| Formula | Symmetry | Case | Functional | Result |
|---|---|---|---|---|
| monoclinic Ga₅NPAs₃ | Cm | - | DFT (PBEsol) | formation enthalpy -0.27 eV atom⁻¹ |
| rhombohedral BaSrAuGe | R3m | - | r2SCAN meta-GGA | ρ(300 K) 83.0 micro-ohm cm |
| MgB2GeN4 | I-42m | -1.2% uniaxial strain along [100] | r2SCAN meta-GGA | computed band gap 3.59 eV |
| tetragonal BaSrW₂O₈ | I-4m2 | - | HSE06 hybrid DFT | computed band gap 6.20 eV |
| rhombohedral Ge₄SnSSe₄ | R3m | - | DFT (PBEsol) | calculated density 5.649 g/cm3; average nearest-neighbor distance 2.686 Å; cell parameter a 3.940 Å; c 49.66 Å; average Ge-site bond length (6 nearest neighbors) 2.797 Å |
| wurtzite MgTe | - | -1.5% biaxial strain in the (0001) plane | r2SCAN meta-GGA | energy difference ΔE with respect to the unstrained lattice 3.255 meV atom⁻¹; direction-averaged in-plane stress σip (positive for tension) -1.044 GPa |
| monoclinic In₃Ga₂P₂As₃ | C2 | - | HSE06 hybrid DFT | computed band gap 1.13 eV |
| alpha-Li₂O | - | +0.8% uniaxial strain along [110] | PBE0 | computed minimum direct energy gap 7.833 eV |